Simulation summary

We ran r2SCAN on Hf2NiSi in P21/m and found that its elastic stiffness C46 is 8.6 GPa.

When Yb (Fm-3m) is measured, the C11 is 18.6 GPa (single crystal), the C12 is 10.4 GPa (single crystal) and the C44 is 17.7 GPa (single crystal). When Yb in Fm-3m is calculated with r2SCAN, the elastic stiffness C11 is 24.4 GPa, the elastic stiffness C12 is 19.3 GPa and the elastic stiffness C44 is 27.1 GPa.

When Sr2In3Bi3 in Pmmm is calculated with r²SCAN+rVV10, the elastic stiffness C11 is 64.6 GPa, the elastic stiffness C12 is 33.2 GPa, the elastic stiffness C13 is 30.6 GPa, the elastic stiffness C22 is 54.8 GPa, the elastic stiffness C23 is 30.9 GPa and the elastic stiffness C33 is 57.3 GPa.

When La4Bi3Se in P2/c is calculated with r²SCAN+rVV10, the elastic stiffness C46 is 20.2 GPa.

When CsRbSe3 in Cmc21 is calculated with r²SCAN+rVV10, the elastic stiffness C44 is 8.7 GPa, the elastic stiffness C55 is 11.1 GPa and the elastic stiffness C66 is 11.1 GPa.

We ran r2SCAN on Ca2Pd2Pt4P in I4/mmm (remark: elastically unstable) and found that its elastic stiffness C11 is 114 GPa, its elastic stiffness C12 is 221 GPa, its elastic stiffness C13 is 114 GPa, its elastic stiffness C33 is 191 GPa, its elastic stiffness C44 is -23.5 GPa and its elastic stiffness C66 is 33.8 GPa.

We ran r2SCAN on filled skutterudite LaFe4As12 and found that its elastic stiffness C11 is 275 GPa, its elastic stiffness C12 is 44.6 GPa and its elastic stiffness C44 is 86.2 GPa.

When SnSiF6 in C2/c is calculated with r2SCAN, the elastic stiffness C44 is 25.0 GPa, the elastic stiffness C55 is 29.5 GPa, the elastic stiffness C66 is 16.5 GPa, the elastic stiffness C15 is -8.1 GPa, the elastic stiffness C25 is 13.2 GPa and the elastic stiffness C35 is 7.4 GPa.

When C4H14O6P2Sn in P21/c is calculated with r²SCAN+rVV10, the elastic stiffness C11 is 36.3 GPa, the elastic stiffness C12 is 10.2 GPa, the elastic stiffness C13 is 12.6 GPa, the elastic stiffness C22 is 22.2 GPa, the elastic stiffness C23 is 7.4 GPa and the elastic stiffness C33 is 18.2 GPa.

When C14H30N4O10 in P-1 is calculated with r²SCAN+rVV10, the elastic stiffness C24 is -1.9 GPa, the elastic stiffness C25 is 0.3 GPa, the elastic stiffness C26 is 2.6 GPa, the elastic stiffness C34 is -0.1 GPa, the elastic stiffness C35 is 9.2 GPa and the elastic stiffness C36 is 1.7 GPa.

When C30H22Br8Cd2N4O12 in P-1 is calculated with r²SCAN+rVV10, the elastic stiffness C11 is 25.3 GPa, the elastic stiffness C12 is 14.3 GPa, the elastic stiffness C13 is 12.5 GPa, the elastic stiffness C22 is 40.4 GPa, the elastic stiffness C23 is 16.8 GPa and the elastic stiffness C33 is 72.8 GPa.

When Y3Au2Zn in P4/mmm is calculated with r2SCAN, the elastic stiffness C11 is 125 GPa, the elastic stiffness C12 is 62.8 GPa, the elastic stiffness C13 is 62.0 GPa, the elastic stiffness C33 is 121 GPa, the elastic stiffness C44 is 38.9 GPa and the elastic stiffness C66 is 42.5 GPa.